First-principles data

Q: What does r²SCAN-D4//ωB97X-D3(BJ) give for the pre-reaction complex of the gas-phase ligand exchange MoH3Cl + SiH4 → MoH4 + SiH3Cl (triplet) (remark: not checked against measurements)?
A: The ΔH_298 with respect to the isolated reactants is -65.4 kJ/mol.

Q: What does ωB97X-D3(BJ) give for the gas-phase abstraction Pt(CH3)2(cod) + Br → Pt(CH2)(CH3)(cod) + HBr (cod: 1,5-cyclooctadiene)?
A: The ΔS‡ (298 K, 1 bar, doublet path, vs. separated reactants) is -115.1 J/(mol K) and the ZPE(TS) − ΣZPE(isolated reactants) for the doublet path is -14.8 kJ/mol.

Task: estimate the r²SCAN+rVV10 result for the band of the bend of NH bonded to two Si (mixed with the antisymmetric Si-N stretch of NH bonded to two Si; one mode per cell) at the reacting site after the step O-H* + SiMe3(NMe2) → O-SiMe3* + HNMe2 on β-Si3N4(0001) surface terminated with 6.0 OH and 6.0 NH per nm² (1.5 nm² cell) (remark: not checked against measurements; the product may have lower forms).
Answer: IR band intensity per simulation cell (electric field along the surface normal) 17 km/mol

Task: estimate the DFT-r2SCAN result for Zr solute atom in the Σ9 (114)/[1-10] symmetric tilt GB of face-centred cubic Cu (one solute atom per 1.08 nm²) (remark: not checked against measurements).
Answer: energy change on moving the solute from a substitutional site in bulk Cu to its most stable site on either fracture surface -0.71 eV